First-principles data

formula  space group  method  formation energy from the elements [eV per atom]
TiPtCuIn  F-43m  LAK  -0.52